Computed values

two-layer pseudowollastonite (CaSiO$_{3}$), Dy replacing Ca (Dy$_{Ca}$), 8f site at (0.09, 0.24, 0.5), most favorable growth conditions for the defect by r²SCAN with HSE06 band edges => ΔH$_{f}$ (E$_{F}$ = E$_{VBM}$ + E$_{g}$/2) -0.93 eV